| Formula | Symmetry | System | Functional | Result |
|---|---|---|---|---|
| NbWO4 | Cmmm | +2% biaxial strain in the (001) plane | GGA-PBE | longest Nb–neighbour distance in the first coordination sphere 2.108 angstrom; strain component in the direction normal to (001) -1.332 % |
| Nb3MoS8 | #8 | +1.2% biaxial strain in the (100) plane | PBE+D3(BJ) | longest Nb–neighbour distance in the first coordination sphere 2.492 angstrom; strain component in the direction normal to (100) -0.444 % |
| TaNbO5 | #12 | -1% uniaxial strain along [010] | GGA-PBE | longest Nb–neighbour distance in the first coordination sphere 2.244 angstrom; average lateral strain 0.210 % |
| NbWGeSi3 | Cm | at 4 GPa | r²SCAN | longest Nb–neighbour distance in the first coordination sphere 2.703 angstrom; relative volume change -1.950 % |